{"compound": "2H-molybdenum disulphide", "space_group": "P6_3/mmc, #194", "system": "P-vacancy pair (PS–VMo), 2H polytype, at the measured lattice, charge -3, atom: S with 1 P at 2.08 Å and 2 Mo at 2.42 Å, 1.9 Å from the defect", "method": "r2SCAN ΔSCF", "remark": "such values missed their lab check, which had only other elements; an unsure alignment", "S 2p binding energy shift with respect to the pristine bulk [eV]": -0.71, "initial-state term of ΔEB(S 2p) (defective minus perfect crystal) [eV]": -0.78}
{"compound": "carbon", "space_group": "Fd-3m, #227", "system": "S-S pair (SC–SC), charge +2, atom: S with 3 C at 1.67 to 1.68 Å and 1 S at 2.22 Å, part of the defect", "method": "r2SCAN ΔSCF", "remark": "such values missed their lab check, which had only other elements; one k-point can split like atoms by about 0.3 eV", "S 2p BE shift referenced to the sulfur-on-carbon defect with charge +2 [eV]": -2.44, "S 2p initial-state CLS vs. S_C (q = +2) [eV]": -2.39, "S 2p XPS shift due to final-state effects (referenced to sulfur substituting for carbon in the +2 charge state) [eV]": -0.05}
{"compound": "wurtzite gallium nitride", "system": "S-Zn pair (SN–ZnGa), charge 0, atom: S with 3 Ga at 2.23 to 2.24 Å and 1 Zn at 2.27 Å, part of the defect", "method": "PBEsol ΔSCF on r2SCAN geometries", "remark": "such values missed their lab check, which had only other elements", "S 2p BE shift referenced to the sulfur-on-nitrogen defect with charge +1 [eV]": -0.68}
{"compound": "sphalerite (zinc sulphide)", "system": "Na-Na pair (NaZn–NaZn), charge 0, atom: S with 1 S at 2.10 Å, 2 Zn at 2.40 Å and 1 Na at 2.61 Å, 2.1 Å from the defect", "method": "HSE06 ΔSCF on r2SCAN geometries", "remark": "such values missed their lab check, which had only other elements", "S 2p binding energy shift with respect to the pristine bulk [eV]": 1.15}
{"compound": "2H-WS2", "space_group": "P63/mmc", "system": "Mo on W's site next to interstitial H, 2H polytype, at the measured lattice, charge -1, atom: S with 2 W at 2.39 to 2.41 Å and 1 Mo at 2.41 Å, 2.4 Å from the defect", "method": "HSE06 ΔSCF on r2SCAN geometries", "remark": "such values missed their lab check, which had only other elements", "S 2p binding energy shift with respect to the pristine bulk [eV]": -0.67}
{"compound": "4H-silicon carbide", "system": "As-S pair (AsSi–SC), 4H polytype, charge +1, on the Si site with 4 C at 1.89 to 1.90 Å and the C site with 4 Si at 1.88 to 1.90 Å, atom: S with 3 Si at 2.14 Å and 1 As at 2.67 Å, part of the defect", "method": "PBEsol ΔSCF on r2SCAN geometries", "remark": "such values missed their lab check, which had only other elements", "S 2p BE shift referenced to the sulfur-on-carbon defect with charge +2 [eV]": -1.15}
{"compound": "β-gallium(III) oxide", "system": "Li-S pair (LiGa–SO), charge -2, on the O site with 3 Ga at 1.84 to 1.94 Å and the Ga site with 4 O at 1.84 to 1.87 Å, atom: S with 2 Ga at 2.24 Å, 1 Li at 2.27 Å and 2 O at 2.86 to 2.87 Å, part of the defect", "method": "PBEsol ΔSCF on r2SCAN geometries", "remark": "such values missed their lab check, which had only other elements", "S 2p BE shift referenced to the sulfur-on-oxygen defect with charge 0 [eV]": -1.51}
{"compound": "monolayer MoS2 capped with amorphous Al2O3", "system": "S atom (bonded to 3 Mo at 2.38 to 2.39 Å; 3.1 Å from the defect's centre; 1.6 Å into the monolayer MoS2 from the interface) at S on O's site (charge 0; 1.0 Å into the amorphous Al2O3 from the interface) in a stack", "method": "r2SCAN ΔSCF on HSE06+D3(BJ) geometries", "remark": "atoms' shifts narrowly missed their lab check; one small model of the interface", "S 2p BE shift vs. the same atom without the defect [eV]": -0.09}
{"compound": "baddeleyite-type hafnia", "system": "S-H pair (S(O)–H(i)), charge +3, on the O site with 3 Hf at 2.04 to 2.14 Å, atom: S with 1 O at 1.70 Å and 4 Hf at 2.50 to 3.23 Å, part of the defect", "method": "r2SCAN ΔSCF", "remark": "such values missed their lab check, which had only other elements", "S 2p BE shift referenced to the sulfur-on-oxygen defect with charge 0 [eV]": 3.51, "S 2p initial-state CLS vs. S_O (q = 0) [eV]": 3.39, "S 2p XPS shift due to final-state effects (referenced to sulfur substituting for oxygen in the 0 charge state) [eV]": 0.12}